Simulation summary

HSE run on LaV₀.₂₅As₀.₇₅O₄ [P2₁/c, no. 14], random alloy finished: calculated bandgap energy = 5.40 eV
r²SCAN run on 2H-tungsten disulfide, N_S center finished: trap level E_t − E_v (0/-) = 0.11 eV
r²SCAN+rVV10 with HSE06 band edges run on NiAs-type MgTe [P63/mmc], interstitial Li finished: trap level E_t − E_v (+/0) = 1.50 eV, trap depth E_c − E_t (+/0) = 0.01 eV
r²SCAN with HSE06 band edges run on LiZn(CO3)(OH) [Pmn21], Li vacancy, in the growth that favours it most (remark: further charges may be stable) finished: defect formation energy of the +1 charge state for E_F at the valence band edge = 2.20 eV, defect formation energy of the 0 charge state for E_F at the valence band edge = 1.66 eV, defect formation energy of the -1 charge state for E_F at the valence band edge = 3.57 eV
r²SCAN run on Ti₄O₅(101) slab [I4/m, no. 87], outermost layer O, subsurface Ti finished: outward relaxation of surface O atoms relative to the slab center = -0.07 angstrom
r²SCAN run on Li2SnF6 [P42/mnm], (001) surface, ending in LiF2 over SnF2, from the bulk band edges finished: ionization potential (IP) = 9.11 eV
r²SCAN+rVV10 run on BiSb3Te3 [R-3m], (0001) surface, ending in Te over Bi finished: outward relaxation of surface Te atoms relative to the slab center = 0.01 angstrom
r²SCAN+rVV10 with HSE06 band edges run on HgIn4As4Se [R3m], Dy on Hg's site, in the growth that favours it most finished: defect formation energy of the +1 charge state for E_F at the valence band edge = 0.78 eV, defect formation energy of the 0 charge state for E_F at the valence band edge = 1.08 eV
HSE run on α-BaCu₂S₂(001) slab, outermost layer CuS, subsurface Cu, from the bulk band edges finished: CBM depth below vacuum = 2.74 eV
r²SCAN+rVV10 with HSE06 band edges run on alpha-SnSe [Pnma, No. 62], tin-site thulium, in the growth that favours it most finished: defect formation energy of the +1 charge state for E_F at the valence band edge = 0.56 eV, defect formation energy of the 0 charge state for E_F at the valence band edge = 1.60 eV
HSE run on SrSe₂F₁₀ [C2/c, no. 15] finished: calculated E_g (1L) = 6.65 eV
r²SCAN+rVV10 run on chalcopyrite In₀.₅Ga₀.₅Sb, neutral V_Ga center, under gallium-rich conditions finished: unrelaxed defect formation energy = 2.87 eV